DFT results

A vacancy of O next to interstitial H in alpha-quartz SiO2 (P3221) (charge +1, C1 symmetry, atom: the defect's H, with 1 Si as neighbours) was studied in DFT-r2SCAN (remark: further local modes may be missing), where its single-atom (Einstein) wavenumber (stiffest axis, with all other atoms held) equals 2274 cm-1, its single-atom (Einstein) wavenumber (middle axis, with all other atoms held) equals 848 cm-1 and its single-atom (Einstein) wavenumber (softest axis, with all other atoms held) equals 827 cm-1.

A C atom (in C6H5CoO; bonded to O and Co, and to 3 W of the surface) of reacted CoCp(CO)2 (split into C6H5CoO (on W) and CO (on W)) on clean W(110) surface (0.88 nm⁻² coverage) was studied in r2SCAN ΔSCF on r2SCAN+rVV10 geometries (remark: not checked against measurements; other products may be lower), where its core-level C 1s binding-energy shift (relative to C bonded to O and Co in gaseous CoCp(CO)2, after adding the adsorbate-free surface's work function) equals -3.63 eV, its initial-state part of the C 1s shift (relative to C bonded to O and Co in gaseous CoCp(CO)2, after adding the adsorbate-free surface's work function) equals 0.01 eV and its final-state (screening) part of the C 1s shift (relative to C bonded to O and Co in gaseous CoCp(CO)2, after adding the adsorbate-free surface's work function) equals -3.64 eV.